DFT results

CsRb2At3 (space group P-3m1), +1% biaxial strain in the (0001) plane, other dimensions held by r2SCAN meta-GGA -> ε$_{s}$ 5.3
Ca$_{2}$CO$_{4}$ (space group Pnma) by r2SCAN+D3(BJ) -> ε$_{s}$ 8.9